PBEsol+SOC gives the (100) facet of CoGe2RuY in I-4m2, tetragonal (4.0 Å film) a N(E) within ~0.2 eV of E_F of 0.899 states/eV per atom and a maximum on-site orbital magnetic moment (absolute value) of 0.059 Bohr magnetons. r2SCAN+D3(BJ)-ATM predicts that the (100) facet of orthorhombic CuO2Sr (8.9 Å film) has an E_vac − E_F of 2.83 eV. MVS gives a Zr-for-Ta substitution in C2SiTa in P-4m2, tetragonal (1 in 8) a N(E) within ~0.4 eV of E_F of 0.228 states/eV per atom. LDA predicts that a F-for-O substitution (next to 2 Pt) in Ca2O4Pt in Pbam, orthorhombic (1 in 16) has a total spin magnetic moment of the cell of 0.999 Bohr magnetons and a largest on-site spin moment of 0.520 Bohr magnetons. HSE06 gives a neutral Te-site vacancy (site 7 of 9) in a sheet of Bi3InSb2Te9 (30-atom cell) a vertical distance between the top and bottom atoms of 7.478 Å, a mean radial shift ⟨Δr⟩ of the defect's first neighbours (negative if inward) of -0.062 Å and a maximum change in position of a host atom of 0.266 Å. r2SCAN+SOC predicts that Mo3WTe8 in Pm has a N(E) within ~0.4 eV of E_F of 0.276 states/eV per atom. r2SCAN+D3(BJ) predicts that an As-for-Te substitution (site 1 of 4) in HfSe2Te2Ti in P3m1, trigonal (1 in 12) has an a-axis length of 3.738 Å, a c-axis length of 25.80 Å, a mean dopant-site bond length (CN = 3) of 2.603 Å and a ΔV/V (per-atom volumes) of -0.693 %. PBEsol gives Ir2NbSb2Y in Pmn21, orthorhombic a K_0 of 146 GPa. HSE06 predicts that a neutral S-site vacancy (next to 2 Ag and 2 Ti) in Ag3S8Ti3 in R-3m, rhombohedral (28-atom cell, from the pure elements) (remark: doubtful: it includes the strain energy of another functional's geometry) has a formation enthalpy of 0.73 eV. HSE06 predicts that MgSiTe4Tl2 in I-42m, tetragonal has a volume of 32.3 Å^3/atom. PET-MAD-S 1.6 (machine-learned potential) predicts that AsBiNa6 in P-6m2, hexagonal has an elastic stiffness constant C44 of 6.52 GPa, a Voigt-Reuss-Hill Poisson ratio ν_VRH of 0.288, a longitudinal wave speed c_L in a polycrystal of 3.266 km s⁻¹, a transverse acoustic velocity v_T in polycrystalline form of 1.782 km s⁻¹ and a θ_D from elastic constants of 195.5 K. HSE06 gives a neutral Mg-site vacancy (site 2 of 4) in CuMg7O8 in P4/mmm, tetragonal (64-atom cell, from the pure elements) (remark: doubtful: it includes the strain energy of another functional's geometry) a formation enthalpy of 7.20 eV. r2SCAN gives the (001) facet of CsF2 in I4/mmm, tetragonal (14.2 Å film) an ionisation energy of 7.41 eV. HSE06 predicts that the (101) facet of IrPtZr4 in P4/mcc, tetragonal (4.2 Å film) has a theoretical bandgap of 0.00 eV. PBEsol gives the (101) facet of Ga3NbZr4 in I4/mcm, tetragonal (11.7 Å film) a γ_surf of 1.99 J/m². SevenNet-l3i5 (machine-learned potential) predicts that the (010) facet of AlBInSb3 in Cm, monoclinic (8.3 Å film) has a γ_surf of 0.36 J/m². HSE06 gives an In-for-Ge substitution (site 1 of 2) in Fe3Ge2Mn3 in P-6m2, hexagonal (1 in 6) (remark: doubtful: the cells may be in different spin or electronic states, so their differences needn't come from the stated change) a N(E) within ~0.4 eV of E_F of 0.327 states/eV per atom, a DOS spin polarization near E_F of -22.38 %, a total spin magnetic moment of the cell of 60.2 Bohr magnetons and a largest on-site spin moment of 3.910 Bohr magnetons. r2SCAN gives Bi2LaO9Sc3 in Cm, monoclinic a ΔH_f of -2.85 eV atom⁻¹. r2SCAN gives the (001) facet of GeMn2 in I4/mmm, tetragonal (12.3 Å film) an E_vac − E_F of 3.94 eV. RS-DDH predicts that a W-for-Nb substitution in CoGeNb in F-43m, cubic (1 in 8) (remark: doubtful) has a total spin magnetic moment of the cell of 0.249 Bohr magnetons and a largest on-site spin moment of 0.054 Bohr magnetons. mBEEF gives a neutral Cu interstitial defect in HKO in P21/c, monoclinic (24-atom cell, from the pure elements) (remark: doubtful: it includes the strain energy of another functional's geometry) a formation enthalpy of 3.77 eV. LDA gives a slab cut parallel to the (10-10) plane of CHf2Zn (about 8 Å thick (on the ordered crystal's own axes), with Sn for the outermost Zn) an E_vac − E_F of 3.89 eV. rSCAN gives Al4As3Sb in I-42m, tetragonal a theoretical maximum bandgap in the neighbourhood of the Fermi energy of 1.466 eV and a theoretical HOMO-LUMO gap of 1.466 eV. r2SCAN predicts that a neutral S-site vacancy (next to 2 Cd and 2 Mg) in Cd5MgS2Te4 in Cm, monoclinic (24-atom cell, from the pure elements) has a formation enthalpy of 3.47 eV. PET-OMAD-S (machine-learned potential) gives CaGa2Mg in Fm-3m, cubic a longitudinal wave speed c_L in a polycrystal of 4.059 km s⁻¹, a transverse acoustic velocity v_T in polycrystalline form of 2.131 km s⁻¹ and a θ_D from elastic constants of 259.6 K. AM05 predicts that the (001) surface of RuAl2 in I4/mmm (8.4 Å film) (remark: doubtful: it includes the strain energy of another functional's geometry) has a γ_surf of 2.01 J/m². vdW-DF2 gives Co10Mo2RhRuW2 in Imm2, orthorhombic a total magnetic moment per atom of 0.13 μB per atom. vdW-DF3-opt1 gives CsAuF6 (cesium hexafluoroaurate(V)) in R-3m, rhombohedral (remark: doubtful: it includes the strain energy of another functional's geometry) a ΔH_f of -1.60 eV atom⁻¹. LDA gives a neutral Ni-on-Sb antisite defect (site 3 of 3) in La2MgNi3Sb4 in P-4m2, tetragonal (30-atom cell) a N(E) within ~0.4 eV of E_F of 0.481 states/eV per atom. PBEsol predicts that BaGeZn in P63/mmc, hexagonal has a N(E) within ~0.2 eV of E_F of 0.305 states/eV per atom. MACE-MPA-0 (machine-learned potential) gives Th2NSbO in I-4m2 a softest optical mode frequency at q = 0 (negative if unstable) of 82.98 cm-1. HSE06 gives a Ca-for-Ga substitution (site 2 of 2) in Ga4O7Sr in C2/c, monoclinic (1 in 8) a substitutional energy of 1.38 eV.